Computed values

an O vacancy with added N near the interface of monoclinic HfO2(001) on amorphous SiO2 (5.9 Å into the monoclinic HfO2 from interface 1) was studied in HISS (remark: one site in one model; a metastable level in HSE06; the same calculation in HSE06 missed its lab check), where its height of the +1/0 charge-state transition level above the valence band maximum of monoclinic HfO2 equals 2.56 eV and its height of the 0/-1 charge-state transition level above the valence band maximum of monoclinic HfO2 equals 2.82 eV.